Simulation summary

At the r²SCAN level, Cd2Cl2F4LiTl (I4mm, No. 107) (under 1 GPa) (remark: without LO-TO splitting) shows a highest zone-center phonon of 464 cm-1. According to GGA-PBEsol, Ge2IrSr (R-3m, No. 166) has a formation energy of -0.6 eV/atom. At the r²SCAN level, AsBaRu (P4/nmm, No. 129) shows a volume of 29 Å³/atom. At the PBEsol+D3 level, zinc-blende magnesium selenide (F-43m, No. 216) (under biaxial strain of +0.75% in the (111) plane) shows a volume of 26 Å³/atom.